zinc-blende InP (F-43m), O on P's site next to O on P's site, charge +1, spin 1/2, about Cs symmetry, nucleus: P with 4 In at 2.56 to 2.57 Å, 6.65 Å from the atom with the most spin, mean of 2 alike by r2SCAN on HSE06 geometries (remark: this charge is never the stable one; the isotropic part lacks core polarization) -> A_iso(³¹P) 15.3 MHz, axial hyperfine parameter b of phosphorus-31 (with A∥ = a + 2b) 4.03 MHz